Simulation summary

1. interstitial O near the interface of amorphous HfO2 on amorphous InGa3Zn2O8, 0.7 Å into the amorphous HfO2 from interface 1, bonded to 2 O at charge +2, bonded to 2 Hf + 2 Zn at charge -2: HISS (remark: one site in one model; a metastable level in HSE06; includes a wider rearrangement of the stack; not converged with the cell's size; the same calculation in HSE06 missed its lab check) Fermi level above the amorphous InGa3Zn2O8 VBM at which charge states 0 and -1 have equal formation energy 2.90 eV